crystal & symmetry & method & remark & surface energy [J/m²] \\
\hline
Ag16 Cd1 Ge8 Mg7 O32(100) surface & I-4, no. 82 & r2SCAN meta-GGA & perhaps lowered by a distortion & 1.08 \\
Hg1 In4 P4 S1(10-11) surface & R3m, no. 160 & r2SCAN meta-GGA & - & 0.80 \\
Al1 Cs1 Te2(110) surface & I4/mcm, no. 140 & r2SCAN+rVV10 & may be polar & 0.78 \\
Ag2 Lu1(001) surface & I4/mmm, no. 139 & r2SCAN meta-GGA & - & 1.43 \\